First-principles data

crystal & symmetry & case & functional & remark & result \\
\hline
rocksalt cadmium telluride & - & - & SCAN & - & density of states within about 0.2 eV of the Fermi level 0.376 states/eV per atom; mean Fermi velocity 5.469 10⁵ m/s \\
FeCoPd & Imm2 & - & WC & - & density of states within about 0.2 eV of the Fermi level 1.078 states/eV per atom; mean Fermi velocity 2.533 10⁵ m/s; spin polarisation near the Fermi level -73.25 %; largest spin moment on one atom 2.771 μB \\
BaNaP6 & Cm & +1.12% shear strain between [001] and [010] & r2SCAN & - & density of states within about 0.2 eV of the Fermi level 0.180 states/eV per atom; energy relative to the unstrained cell 0.113 meV/atom; shear stress 0.125 GPa \\
MoCo3GeSi3 & R3 & pressurized to 6 GPa & LAK & doubtful: the average over energy may be far from the value at the Fermi level itself, and can even change the other way & density of states within about 0.2 eV of the Fermi level 0.676 states/eV per atom \\
1T-PtSe2 & P-3m1 & on the lattice of PtS2 & LDA & - & density of states within about 0.2 eV of the Fermi level 0.282 states/eV per atom; mean Fermi velocity 4.282 10⁵ m/s \\
FeNi2 & I4/mmm & (001) in-plane biaxial strain of +1.6% & PBEsol & - & density of states within about 0.2 eV of the Fermi level 0.788 states/eV per atom; mean Fermi velocity 3.740 10⁵ m/s; spin polarisation near the Fermi level -52.34 %; largest spin moment on one atom 2.582 μB; energy relative to the unstrained cell 4.047 meV/atom; mean in-plane stress, positive in tension 3.997 GPa \\
TiCo2Hg & Fm-3m & - & PBE & doubtful & density of states within about 0.2 eV of the Fermi level 0.407 states/eV per atom \\
Ru2AlNi & P2/m & pressurized to 5 GPa & LDA & - & density of states within about 0.2 eV of the Fermi level 1.084 states/eV per atom; mean Fermi velocity 2.874 10⁵ m/s \\
CaTiB4C4 & P4/m & -3% biaxial strain in (001), no Poisson relaxation & vdW-DF & - & density of states within about 0.2 eV of the Fermi level 0.138 states/eV per atom \\
HfZrMo4 & F-43m & -3% strain applied along the [001] axis & LDA+SOC & - & density of states within about 0.2 eV of the Fermi level 0.572 states/eV per atom \\
FeBiI & Pmn2_1 & - & PBEsol & - & density of states within about 0.2 eV of the Fermi level 0.727 states/eV per atom; spin polarisation near the Fermi level -48.85 %; largest spin moment on one atom 1.849 μB \\
AlBNAs & R3m & lattice parameters set to AlBNP values & r2SCAN & - & density of states within about 0.2 eV of the Fermi level 0.229 states/eV per atom \\
PdAg2Cu3Sn2 & Pm & -2.4% strain applied along the [100] axis & LDA & - & density of states within about 0.2 eV of the Fermi level 0.304 states/eV per atom; uniaxial stress, positive in tension -2.470 GPa \\
NbWO4 & Cmmm & - & LAK & - & density of states within about 0.2 eV of the Fermi level 0.485 states/eV per atom \\
Zr2GeSi3 & C2 & on the lattice of Ti2GeSi3 & PBEsol & - & density of states within about 0.2 eV of the Fermi level 0.305 states/eV per atom \\
CuPt-ordered InGaSb2 & R3m & - & RPBE & doubtful & density of states within about 0.2 eV of the Fermi level 0.013 states/eV per atom \\